## wurtzite GaN (#186), (Ca_Ga–Si_Ga) defect complex, in its lowest form at each charge
HSEsol results
remark: not checked against measurements
lowest eigenvalue of the elastic dipole tensor in charge state 0 (positive for lattice expansion): 3.0 eV
intermediate eigenvalue of the elastic dipole tensor in charge state 0 (positive for lattice expansion): 6.7 eV
elastic dipole tensor, max. principal value (q = 0, > 0 for expansion): 10.8 eV